DFT results

DFT (r2SCAN) predicts that Ba4RhAg (C2/c, no. 15) has a cell volume per atom of 41.4 A^3/atom.

r2SCAN+rVV10 gives CrBrF6 (P21, no. 4) a cell volume per atom of 14.4 A^3/atom.

DFT (r2SCAN) predicts that YMn2Si2 (I4/mmm, no. 139) has a cell volume per atom of 15.8 A^3/atom.

DFT (r2SCAN) predicts that Zr6Sn2O (P4/mnc, no. 128) has a cell volume per atom of 20.1 A^3/atom.